Computed values

With r2SCAN, we obtain for the F_O–Al_Si pair in disilicon dinitride oxide (Cmc2_1, orthorhombic) a binding energy (positive if they attract) (Al_Si(-1) + F_O(+1) → Al_Si–F_O(0)) of 1.55 eV and a binding energy (positive if they attract) (Al_Si(-1) + F_O(-1) → Al_Si–F_O(-2)) of -0.45 eV.